DFT results

r2SCAN run on titanium(IV) carbide [Fm-3m], Sn diffusion via vacancies, on C's site, paired with a vacancy of C finished: magnetic moment of Sn (in the lowest state) = 0 μB, relaxation volume (in the lowest state) = 19.4 Å³, shortest Sn-Ti distance (in the lowest state) = 2.45 Å, shortest Sn-C distance (in the lowest state) = 3.06 Å
r2SCAN run on vanadium aluminium carbide [P63/mmc], Sn on the C site finished: magnetic moment of Sn = 0 μB, relaxation volume = 27.2 Å³, shortest Sn-V distance = 2.36 Å, shortest Sn-Al distance = 3.01 Å, shortest Sn-C distance = 3.05 Å